We ran r2SCAN+rVV10 on rutile TiO2 ((111) film clamped to the lattice of RuO2, space group C2/m) (remark: not checked against measurements) and found that its ΔE_strain relative to the unstrained structure is 28.8 meV per formula unit, its ½(σ11 + σ22) in the film plane (positive when tensile) is -4.4 GPa, its in-plane lattice-mismatch strain via basal parameter a (negative if compressive) is -2.57 % and its in-plane strain ε∥ applied via c (> 0 for tension) is 5.26 %.
When a Zn atom (bonded to 4 O; 3.61 Å from the defect) at an O vacancy (charge +2; the missing O was bonded to 4 Zn; nearest metals Zn at 1.7 Å, Zn at 2.1 Å, Zn at 2.9 Å, Zn at 2.9 Å and Zn at 3.0 Å) in indium zinc oxide (amorphous, 1 In per 5 Zn) is calculated with r2SCAN (remark: such values missed their lab check; a learned potential made the glass; the sign means little, as η is near 1), the nuclear quadrupole coupling constant C_Q of ⁶⁷Zn is 24.1 MHz and the ηQ is 0.91.
When a surface Rh atom (bonded to 9 Rh, and to F of the adsorbate; level with the adsorbate-free surface's top heavy atom; one of 7 alike) beside the adsorbed product of the step MoF6 → MoF5* + F* on clean Rh(111) (surface coverage 1.01 nm⁻²) is calculated with r2SCAN+rVV10 (remark: the product may have lower forms), the minimum Rh–Rh bond length is 2.63 Å, the longest Rh-Rh bond distance is 2.78 Å and the rhodium–fluorine bond distance to the adsorbate is 2.27 Å.
We ran a collision-limit estimate on r2SCAN-D4//PBE0-D3(BJ) on the gas-phase reaction [GeF2]2 → 2 GeF2 (remark: not checked against measurements) and found that its log10 of an upper bound on the high-pressure rate constant in s⁻¹ at 200 °C is 7.4, its log10 of an upper bound on the high-pressure rate constant in s⁻¹ at 300 °C is 9.2 and its log10 of an upper bound on the high-pressure rate constant in s⁻¹ at 400 °C is 10.5.
When a free-standing (101) film of 12 cation layers cut from polar orthorhombic (Pca21) ZrO2 (polar axis c, with 3 H2O taken up on each face and 1 × (H⁺ taken off on the positive face and H⁺ added on the negative face) per 37 Å² cell) is calculated with r2SCAN+rVV10 (remark: not checked against measurements), the average cation Bader charge in cation layer 1 (counted from the positive polar surface) is 2.68 e, the average cation Bader charge in cation layer 2 (counted from the positive polar surface) is 2.68 e, the average cation Bader charge in cation layer 3 (counted from the positive polar surface) is 2.68 e, the average cation Bader charge in cation layer 4 (counted from the positive polar surface) is 2.68 e, the average cation Bader charge in cation layer 5 (counted from the positive polar surface) is 2.68 e and the average cation Bader charge in cation layer 6 (counted from the positive polar surface) is 2.68 e.
We ran RPBE//r2SCAN+rVV10 on the removal of one surface atom as AlCl3(g) on Al2O3 (amorphous, initially bare) after HCl adsorption to a surface coverage of 2.7 per square nanometer (1.11 nm² surface cell) (remark: not checked against measurements; a rebuilt layer, which a real surface needn't reach; an upper bound; one patch of a glass that a learned potential made) and found that its removal energy at the easiest site found, with any ligands taken from the surface is 5.81 eV.
We ran r2SCAN on the C–vacancy complex in Ru in P6_3/mmc, hexagonal (C coordinated by 5 Ru) and found that its net Bader charge of carbon is -0.71 e and its V_Bader(C) is 8.7 Å³.
When a C atom (bonded to O and 3 C; one of 4 alike) of gaseous tetrakis(tert-butoxo)titanium (Ti(OtBu)4) (isolated molecule) is calculated with r2SCAN ΔSCF on r2SCAN+rVV10 geometries, the C 1s ionization potential (IP, relative to vacuum, aligned to one experimental line) is 291.73 eV, the XPS chemical shift of C 1s vs. C bonded to 4 H in CH4(g) is 0.89 eV, the initial-state contribution to the C 1s core-level shift relative to C bonded to 4 H in gas-phase CH4 is 2.23 eV and the final-state relaxation contribution to the C 1s chemical shift from carbon bonded to 4 hydrogen atoms in the free CH4 molecule is -1.34 eV.
When a surface Ti atom (bonded to 5 O, and to Br of the adsorbate; 0.5 Å below the adsorbate-free surface's top heavy atom) beside reacted HBr (split into Br (on Ti) and H (on O)) on pristine (101) facet of anatase TiO2 (surface coverage 0.86 nm⁻²) is calculated with PBEsol ΔSCF on r2SCAN+rVV10 geometries (remark: its lab check passed, but had no case like this; its calibration, in a metal, may not carry over; other products may be lower; less sure for a transition metal in a compound), the EB(Ti 2p3/2) (adsorbate-free surface E_vac = 0, calibrated to one experimental line) is 462.90 eV.
When the etch step (*Si)2(*SiH)SiF + H2O2(g) → (*Si)2SiF(OH) + *SiH(OH) (H2O2 breaking the Si-Si dimer bond) on Si(100)-(2×1) surface with every surface dimer terminated by one H per atom (1.18 nm² surface cell) is calculated with r2SCAN+rVV10 (remark: a structure isn't fully relaxed; other bonds change too), the zero-point correction to the activation barrier (from an intermediate) is 0.02 eV and the ZPE(TS) − ZPE(separated reactants) is -0.02 eV.
When a C atom (bonded to F and 2 C, and to Ru of the surface; one of 2 alike) of intact adsorbed hexafluorobutadiene on bare RuAl(110) (coverage 1.00 per nm²) is calculated with r2SCAN ΔSCF on r2SCAN+rVV10 geometries (remark: its lab check passed, but had no case like this; at best metastable, as a reacted form is lower), the carbon 1s electron binding energy below the Fermi level after calibration against a single experimental peak is 286.00 eV.
We ran HISS on an O vacancy near the interface of amorphous HfO2 on amorphous In2O3 (0.5 Å into the amorphous In2O3 from interface 2, at a site bonded to 1 Hf + 2 In) (remark: one site in one model; shallow levels aren't counted; a nearby site is lower; a lower state of another sort isn't counted; a lower structure may be missing) and found that its stable charge q between the valence and conduction band edges of a-In2O3 is 2 e.